Computed values

- Ca2AuGa (P4/mmm), (110) slab, slab thickness = 10.1 Å: HSE (remark: doubtful: it includes the strain energy of another functional's geometry) surface energy σ 0.62 J/m²
- CsAuTe2Se (C2/c), (100) surface, 9.7 Å film: r²SCAN surface energy σ 0.29 J/m²